Calculated properties

amorphous indium zinc oxide with an atomic In:Zn ratio of 1:2, O atom (bonded to 3 Zn; 3.53 Å from the defect) at an O vacancy (charge 0; the missing O was bonded to 3 In and 1 Zn; nearest metals In at 1.2 Å, Zn at 2.1 Å, In at 2.3 Å, In at 3.1 Å and In at 3.2 Å) | HSE06 on r²SCAN geometries (remark: such values missed their lab check; a learned potential made the glass; the structure isn't a minimum in HSE06) | ¹⁷O quadrupolar coupling constant C_Q: 5.13 MHz
MoH* dissociation to Mo* and H* on the Mo(321) surface | RPBE//rev-vdW-DF2 (remark: this method puts whole depositions too far uphill) | reaction energy with each species adsorbed separately: -0.10 eV
amorphous In-Zn oxide (In:Zn = 1:3), Zn atom (bonded to 4 O at 1.97 to 2.06 Å), defect-free, quenched sample 4 | LAK on r²SCAN geometries (remark: such values missed their lab check; a learned potential made the glass) | ⁶⁷Zn quadrupole coupling C_Q (eQV_zz/h): 36.4 MHz
nitrided SiO2 on Si(001), Si dangling bond (backed by three Si, a centre of the Pb family) near the interface, 1.0 Å into the Si from interface 1 | HSE (remark: one site in one model; one charge is only metastable; this method failed its lab check) | E − Ev of Si for the vertical +1 → 0 transition: -0.08 eV | reorganisation energy released in charge state 0 after vertical charge transition from +1: 0.14 eV | ΔQ (+1/0): 1.2 amu^½ Å
amorphous In-Ga-Zn-O (In:Ga:Zn = 2:2:1), O atom (bonded to 1 In and 2 Ga; 3.39 Å from the defect) at interstitial H (charge +1; as a hydroxyl; nearest metals Ga at 2.4 Å, Zn at 2.5 Å, Ga at 2.5 Å, Ga at 2.8 Å and In at 2.9 Å) | r²SCAN (remark: not checked against measurements; a learned potential made the glass; includes a lasting rearrangement of the glass; without the cell's charged background, about 0.2 eV higher per unit of positive charge; with the core hole its sign may differ) | O 1s XPS binding energy shift (initial-state approximation) referenced to the mean of all O sites in the defect-free film: -0.04 eV | defect-induced initial-state shift in the O 1s binding energy of the same atom: 0.09 eV
F-covered AlN(10-10) at a coverage of 8.6 F atoms/nm², starting from the clean surface, periodic surface cell, 0.93 nm² in area | r²SCAN+rVV10 (remark: a rebuilt layer, which a real surface needn't reach) | mean atoms-in-molecules (AIM) charge by Bader partitioning for added F with Al coordination number 2: -0.93 e | d_F-Al (avg.), added F bound to 2 Al: 1.835 Å
clean (110) surface of tungsten, HfCl4 adsorbed on a full inhibitor layer of 1,2-ethanedithiol (bound by ethanedithiol → C2H4* + 2 S* + H2; 2.0 per nm²), 1.48 nm² of surface per supercell | transition-state theory on r²SCAN+rVV10 (remark: not checked against measurements; the inhibitors move aside, over an unknown barrier; with estimated vibrations) | Arrhenius activation energy for molecular desorption (250 °C): 1.09 eV | log10 of the desorption prefactor of the molecularly adsorbed species in s⁻¹ at 250 °C: 18.3 | lg(k_des/s⁻¹), molecular desorption, T = 150 °C: 5.3 | lg(k_des/s⁻¹), molecular desorption, T = 250 °C: 7.8 | lg(k_des/s⁻¹), molecular desorption, T = 350 °C: 9.5
hydroxylated m-ZrO₂(-111) slab carrying 4.5 bridging OH per nm², reaction [C5H7O2]* + MoO2Cl2 → Cl* + [C5H7O2]MoO2Cl* at a full inhibitor layer of acetylacetone (enol) (bound by Hacac + OH* → C5H7O2* + H2O; 3.0 per nm²), 1.33 nm² of surface per supercell | rev-vdW-DF2//r²SCAN+rVV10 (remark: not checked against measurements) | reaction energy with the products still adsorbed, referenced to the separated reactants: -0.19 eV
low-density amorphous InGaZnO₄ (5.53 g/cm³), Ga atom (bonded to 4 O; 2.48 Å from the defect) at an O vacancy (charge +2; the missing O was bonded to 3 In and 1 Ga; nearest metals In at 1.7 Å, Ga at 2.5 Å, In at 2.5 Å, In at 2.6 Å and Zn at 3.0 Å) | HSE06 on r²SCAN geometries (remark: such values missed their lab check; a learned potential made the glass; includes a lasting rearrangement of the glass) | ⁷¹Ga quadrupolar coupling constant C_Q: 20.6 MHz
amorphous In-Ga-Zn-O (In:Ga:Zn = 1:4:1), O atom (bonded to 3 Ga; 1.62 Å from the defect) at interstitial H (charge +1; as a hydroxyl; nearest metals Ga at 2.4 Å, Ga at 2.6 Å, In at 2.6 Å, Ga at 2.8 Å and Ga at 2.9 Å) | HSE06 on r²SCAN geometries (remark: such values missed their lab check; a learned potential made the glass; includes a lasting rearrangement of the glass) | ¹⁷O quadrupolar coupling constant C_Q: 4.35 MHz
an adlayer of CH3 on Co/Si-terminated CoSi2(110), 1.21 nm² cell | rev-vdW-DF2 (remark: the surface itself rearranges; at best metastable in rev-vdW-DF2; a forced packing, past saturation) | work function Φ at 14.0 nm⁻²: 3.68 eV | mean Bader partial charge summed over each adsorbate, at 14.0 adsorbates per square nanometer: -0.58 e
cubic ruthenium monoaluminide in Pm-3m, suspended (110)-oriented film, 1.05 nm in thickness,, 5 atomic layers thick, top surface covered by an ordered oxygen overlayer at 7.9 atoms nm⁻², T = 300 K, current ∥ [001], from atomic-sphere projections | r²SCAN (remark: magnetic here, unlike the bulk, perhaps spuriously; functionals differ widely on its moments) | relative contribution of adsorbed oxygen to the ballistic conductance: 1.2 % | G_layer/G_total (ballistic, layer 1 from the top, Al/Ru): 19.1 % | G_layer/G_total (ballistic, layer 2 from the top, Al/Ru): 20.5 % | G_layer/G_total (ballistic, layer 3 from the top, Al/Ru): 16.0 % | G_layer/G_total (ballistic, layer 4 from the top, Al/Ru): 21.2 % | G_layer/G_total (ballistic, layer 5 from the top, Al/Ru): 22.0 %